{"formula": "Hf2PdAu3", "sg": "P4mm", "case": "(110) surface, 4.9 Å film", "xc": "GGA-PBEsol", "DOS within ~0.2 eV of EF [states/eV per atom]": 0.662}